DFT (PBEsol) gives TiCoCu2Al8 (P422) an electronic DOS in a window of about ±0.4 eV centered on the Fermi energy of 0.467 states/eV per atom.

HSE06@PBE gives a sheet of As2S3 (-2% uniaxial strain in its plane, at right angles to a shortest lattice vector) a computed lowest direct band-gap energy E_dir of 3.127 eV.